orthorhombic Bi₄Pd₄Zr₃ (space group Amm2) | r²SCAN+rVV10 | formation energy: -0.59 eV per atom
orthorhombic Cs₂Te₂Zn (space group Ibam) | r²SCAN+rVV10 | formation energy: -1.08 eV per atom
orthorhombic Al₂La₅Th (space group Amm2) | r2SCAN | formation energy: -0.21 eV per atom
monoclinic Cu₂SnTe₃ (space group Pm) | rev-vdW-DF2 | formation energy: -0.10 eV per atom [experiment: Cu2SnTe3 (phase not stated): formation enthalpy = -0.205 eV/atom (298 K, EMF)]
cubic InMg₃N (space group Pm3̄m) | r2SCAN | formation energy: -0.43 eV per atom
orthorhombic ZrSb₂ (zirconium diantimonide) (space group Pnma) | r²SCAN+rVV10 | formation energy: -0.66 eV per atom
rhombohedral AgI₆InMg (space group R3) | optB86b-vdW | formation energy: -0.62 eV per atom
rhombohedral FrLaO₂ (space group R3̄m) | r2SCAN | formation energy: -2.73 eV per atom
rhombohedral Al₃NbO₆ (space group R3m) | r2SCAN | formation energy: -3.06 eV per atom
orthorhombic Lu₇Ru₂Te₂ (space group Imm2) | r²SCAN+rVV10 | formation energy: -0.77 eV per atom
cubic H₆IrK₂ (space group Fm3̄m) | r2SCAN | formation energy: -0.23 eV per atom
rhombohedral Zn₃TeO₆ (zinc orthotellurate) (space group R3) | r2SCAN | formation energy: -1.44 eV per atom